Calculated properties

- RuTiAl (space group I4mm): PBEsol+SOC density of states within about 0.4 eV of the Fermi energy 0.815 states/eV per atom, maximum local spin moment 0.449 μB, largest orbital moment magnitude on any atom 0.009 μB
- BeMg3Te4 (space group Cm): GGA-PBEsol calculated band gap E_g 2.23 eV
- MgSc3Ru2 (space group P4/mmm): OFR2 atomic volume 18.6 Å^3/atom
- SrPtGe3 (space group I4mm): optB88-vdW lowest zone-center optical phonon frequency (negative if imaginary) 81.03 cm^-1